Task: estimate the RPBE result for oxygen vacancy near the GeO₂/Ge(001) interface (1.9 Å into the amorphous GeO2 from interface 1, total charge 0, reaction: Ge-Ge + HF → Ge-F + H-Ge) (remark: one path at one site in one model; an end point may not be fully relaxed; the products have a lower arrangement; not checked against measurements).
Answer: reverse barrier 0.93 eV and reaction energy (final less initial state) 0.65 eV

Q: What does HISS give for the complex formed by an O vacancy defect and substitutional C on the Si site in α-quartz SiO₂ (P3₂21) (net spin moment: 0 μB for charge -2, 1 μB for charge -3, metastable defect configuration for charge -2) (remark: it has rearranged away from the named sites; an unsure charge correction)?
A: The mass-weighted displacement ΔQ between the charge states (-2/-3) is 14.55 amu^½ Å and the largest displacement of an atom between the charge states (-2/-3) is 1.75 Å.